Computed values

α-tellurium(IV) oxide, substitutional manganese on the tellurium site (MnTe); DD-RSH-CAM (remark: this method missed its lab check on levels); E_ZPL (electron capture, initial charge -1): 3.09 eV; lattice relaxation energy for electron capture by the -1 charge state: 1.63 eV; mean phonon energy Eph for capture of an electron by the -1 charge state: 76 meV; HR factor S, lower limit (e⁻ capture, charge state -1): 21.3; classical CC-diagram barrier to nonradiative electron trapping by a defect of charge -1: 0.33 eV; emission peak energy for radiative electron capture in charge state -1: 1.46 eV
non-crystalline GeSe, reaction Ge-Se + HCl → Ge-Cl + H-Se of one molecule with one Ge-Se bond, at one 2.48 Å bond picked for a low product, with the attacked Ge bonded to 2 Se and 2 Ge, and the leaving Se to 2 Ge at an angle of 86° to the bond; PBE0-D3(BJ) on r²SCAN+rVV10 geometries (remark: the same calculation in r2SCAN+rVV10 missed its lab check on reaction energies; a learned potential made the glass; other bonds change too; the molecule splits at another bond first); overall reaction energy from the free gas molecule and guest-free glass to the product (negative if downhill): -0.22 eV
2H-moly disulfide, nitrogen at an interstitial site (N_{i}); HSE06 (remark: a lower state may be missing; this method missed its lab check on levels); zero-phonon transition energy for hole capture by the q = -1 defect: 0.68 eV; Franck–Condon relaxation energy on hole trapping by the -1 charge state: 0.09 eV; ⟨ħω⟩ (h⁺ capture, initial q = -1): 30 meV; lower bound to the Huang-Rhys S factor for hole capture at a centre in charge state -1: 3.0; crossing-point barrier for nonradiative multiphonon hole capture by the center in charge state -1: 0.96 eV; Eem (radiative h⁺ capture, initial charge -1): 0.59 eV
slab of Al0.25Ga0.75N with SiO2-covered polar faces, O atom (bonded to 1 Si at 1.60 Å and 1 Ga at 1.81 Å with an angle of 120°; 3.1 Å from the defect's centre; 1.0 Å into the amorphous SiO2 from the interface at the metal face (0001) of Al0.25Ga0.75N) at a Ga dangling bond (backed by three N) (charge -1; 0.2 Å into the Al0.25Ga0.75N from the interface at the metal face (0001) of Al0.25Ga0.75N) in a stack; PBEsol ΔSCF on HSE06 geometries (remark: atoms' shifts narrowly missed their lab check; one small model of the interface); oxygen 1s binding energy minus its average over the interior of the amorphous SiO2 lacking the defect: -2.11 eV; initial-state (IS) core-level shift ΔEIS of O 1s, with the mean binding energy inside the defect-free amorphous SiO2 taken as zero: -1.14 eV; screening contribution to the O 1s binding-energy shift with respect to the average inside the a-SiO2 without the defect: -0.97 eV
amorphous SiO2 with 4.1 OH per nm², band of the bend of OH bonded to Si (mixed with the Si-O stretch of OH bonded to Si; the 3rd highest in wavenumber of 3 such; one mode per cell) at the reacting site after the step O-H* + SiMe3(NC4H8) → O-SiMe2(NC4H8)* + CH4, 1.5 nm² cell; rev-vdW-DF2 (remark: not checked against measurements; one small patch, and a learned potential made the glass; the product may have lower forms); out-of-plane IR intensity per cell: 8.3 km/mol
bare InAs(110), etch step *In + *AsH2 + HF(g) → *In-F + AsH3(g) (HF turning AsH2 into AsH3; once the site has reacted with 2 HF), 1.57 nm² cell; RPBE//r²SCAN+rVV10 (remark: not checked against measurements); binding energy of the reactant to the surface (negative if bound): -0.40 eV; relative energy of the separated products (separated reactants = 0): 0.22 eV; rxn energy (sep. reactants → sep. products, best site found): 0.06 eV; energy of the adsorbed products relative to the separated reactants: -0.10 eV; desorption energy of the gas-phase product: 0.32 eV
amorphous gallium zinc oxide with an atomic Ga:Zn ratio of 5:1, Zn atom (bonded to 4 O; to 5 O without the defect; 3.13 Å from the defect) at an O vacancy holding one H (charge +1; as H on metal; the missing O was bonded to 3 Ga; nearest metals Ga at 1.8 Å, Ga at 2.3 Å, Ga at 3.1 Å, Zn at 3.1 Å and Ga at 3.5 Å); LAK on r²SCAN geometries (remark: such values missed their lab check; a learned potential made the glass); C_Q(⁶⁷Zn): 27.8 MHz
β-Si3N4(10-10) with surface densities of 4.5 nm⁻² NH2 and 4.5 nm⁻² NH, following replacement of 4.5 nm⁻² NH2 with Br, surface area of 1.32 nm² per cell; HSE06//r²SCAN+rVV10; highest occupied state of the slab's upper half relative to the vacuum level: -6.90 eV; local LUMO energy in the slab's upper half (vacuum level as zero): -1.59 eV
3C-carborundum, substitutional scandium on the silicon site (ScSi), μ_tot(q = 0) = 1 μB, μ_tot(q = -1) = 0 μB; r²SCAN (remark: from an extrapolated curve; such values missed their lab check); Franck–Condon relaxation energy in charge state 0 after a vertical transition from charge state -1: 0.31 eV; mean number of phonons emitted (Huang–Rhys factor) on relaxing in charge state 0 from the charge -1 geometry: 6.1
Cd–Se bond cleavage in Cd(OH)(H2O)2-SeH (a cluster model of CdSe) by OH⁻ in aqueous solution, explicit solvation by 3 extra waters, 1 molar etchant, hydrolytic mechanism; ωB97M-V/C-PCM//B3LYP-D4 (remark: this method missed its lab check; includes the metal's uptake of water; the metal may hold too few waters); G_rel of the reactant complex (RC) at 25 °C, with the infinitely separated reactants set to zero: -47.6 kJ/mol; G(TS) − ΣG(isolated reactants) for Cd–Se bond cleavage at 25 °C: 24.4 kJ/mol; free energy of the product complex with respect to the isolated reactants at 25 °C: 14.0 kJ/mol
gaseous Bi(NH2)3, name: triamidobismuth; G0W0@ωB97X-D3(BJ)//ωB97X-D3(BJ) (remark: not checked against measurements); binding energy of occupied level 8 counted down from the HOMO, degenerate levels counted once: 26.3 eV
Ni at the coincidence interface of Rh(111) with Si-terminated 3C-SiC(111), substituting on the most open Rh site, one solute atom per 0.75 nm², matched at 4:3 surface cells, rotated by 30°, SiC strained by 0.7% and 0.7%; r²SCAN (remark: not checked against measurements; an idealized interface, with no sites tried inside the SiC); segregation energy relative to a substitutional site in bulk Rh (negative = favorable segregation): -0.05 eV
amorphous InGaZnO4 quenched at 270 K/ps, O atom (bonded to 1 Ga and 2 Zn; 3.28 Å from the defect) at an O vacancy with one H 3.5 Å away (charge -1; as H on metal; the missing O was bonded to 1 In and 3 Zn; the metals nearest to the vacant site are In at 1.6 Å, In at 1.8 Å, Zn at 2.0 Å, Zn at 3.6 Å and In at 3.9 Å); LAK on r²SCAN geometries (remark: such values missed their lab check; a learned potential made the glass; metals trap two of the electrons, and in HSE06 such forms are almost never as stable as charge +1; includes a lasting rearrangement of the glass); ¹⁷O quadrupolar coupling constant C_Q: 4.12 MHz
AlGaSb2 (space group P-4m2), substitutional hydrogen on the antimony site (HSb), ordered alloy; HSE06 (remark: a further charge may be stable); q_min (lowest stable charge state): -2 e
wurtzite AlN doped with O (6.25% of anion sites), charge-compensated by cation vacancies (2.08% of cation sites), (0001) film at -2% biaxial strain, Al47N45O3 cell, uniform polarization reversal through the layered hexagonal structure; PBEsol (remark: not checked against measurements); transition-state energy for polarization switching, relative to the initial polar state: 523.3 meV per formula unit; energy of the switched state relative to the initial state, with the dopant sites unchanged: 0.0 meV per formula unit
a-InGaZnO (In:Ga:Zn = 1:1:2), Ga atom (bonded to 6 O; 3.65 Å from the defect) at interstitial H (charge +1; as a hydroxyl; nearest metals Zn at 2.5 Å, Zn at 2.5 Å, In at 2.7 Å, In at 2.7 Å and In at 2.7 Å); HSE06 on r²SCAN geometries (remark: such values missed their lab check; a learned potential made the glass; includes a lasting rearrangement of the glass); C_Q (e²qQ/h) of ⁷¹Ga: 13.5 MHz
the aqueous oxidation of the Ga-Sb bond of Ga(OH)2(H2O)-SbH2 (a cluster model of GaSb) by Br2, 3 further explicit waters, etchant at 1 mol/L, multistep oxidation; PBE0-D3(BJ)/SMD//B3LYP-D4 (remark: this method missed its lab check; in ωB97M-V/SMD it lies below a neighboring minimum, so is no barrier from that side; includes the metal's uptake of water; the metal may hold too few waters); TS3 free energy vs. free reactants (Ga-Sb bond rupture, 25 °C): -204.8 kJ/mol
zinc-blende GaAs (space group F-43m), Ta on Ga's site, charge 0, spin 1, about Td symmetry; DD-PBE0 on HSE06 geometries; net unpaired spin on all arsenic atoms combined: 0.28 electrons; net unpaired spin on all gallium atoms combined: 0.31 electrons; net unpaired spin on all tantalum atoms combined: 1.41 electrons
HfZrO4 (hafnium zirconate) (space group Pc), aluminum-gallium pair (AlZr–GaHf), polar orthorhombic phase, Hf and Zr in alternate (001) planes, charge -1, spin 1/2, about C1 symmetry, nucleus: O with 1 Zr at 2.02 Å and 2 Hf at 2.02 to 2.11 Å, 2.82 Å from the atom with the most spin; DD-PBE0 on HSE06 geometries (remark: this charge is never the stable one); isotropic part of the ¹⁷O hyperfine tensor: -3.14 MHz; anisotropic ¹⁷O hyperfine coupling constant b (A∥ = a + 2b): -3.10 MHz; nuclear quadrupole coupling constant of ¹⁷O: -1.03 MHz; Voronoi spin population of the atom: 0.016 electrons
c-boron monophosphide, substitutional chromium on the boron site (CrB), charge-neutral, N↑ − N↓ = 3; HSE06 (partly with r²SCAN force constants) + T-matrix (remark: not checked against measurements; leaves out scattering by the defect's spin or reorientation; rough, as its electronic state depends on the k-points; rough, as an atom is too loosely held to be harmonic); lowest resonant phonon-scattering frequency, sharp or broad, from the scattering phase shifts: 1.0 THz
Cu(CH3CH(CH2)CH3) adsorbed on Al/Cu-terminated θ-CuAl2(101); r²SCAN+rVV10//rev-vdW-DF2 (remark: the same calculation in rev-vdW-DF2 missed its lab check; a bond is so stretched that an adsorbate may be little more than its pieces); ΔEf (vs. Cu(s), CH4(g), H2(g)): 2.40 eV
HfO2 (space group Pca21), Y on Hf's site, charge +1, spin 1, about C1 symmetry, nucleus: Hf with 7 O at 2.02 to 2.18 Å, 2.18 Å from the atom with the most spin; PBEsol on HSE06 geometries (remark: a lower, rearranged state exists; the defect's images may have set the spin's place; the electron may be partly the host's own); Voronoi spin population of the atom: -0.015 electrons
otherwise clean Si(111)-2×2 with adatoms, reaction Br* + H* → HBr(g) (recombinative desorption) at an adatom and the nearest rest atom (Ge-Br and Ge-H), in-plane supercell area of 1.54 nm²; r²SCAN+rVV10 (remark: not checked against measurements); ΔE_rxn (to separated products): 1.82 eV
unsupported 6-cation-layer ZrO2 (-111) slab cleaved from the monoclinic P21/c phase, bare slab, 2 Nd_Zr + 1 V_O per 44 Å² cell, Nd in the topmost cation layer; r²SCAN+rVV10 (remark: not checked against measurements); dopant-induced mean bond-vector change of cation layer 1 (layers counted from the face near the dopants): 0.51 Å; dopant-induced mean bond-vector change of cation layer 2 (layers counted from the face near the dopants): 0.08 Å; dopant-induced mean bond-vector change of cation layer 3 (layers counted from the face near the dopants): 0.02 Å; dopant-induced mean bond-vector change of cation layer 4 (layers counted from the face near the dopants): 0.01 Å; dopant-induced mean bond-vector change of cation layer 5 (layers counted from the face near the dopants): 0.00 Å; dopant-induced mean bond-vector change of cation layer 6 (layers counted from the face near the dopants): 0.00 Å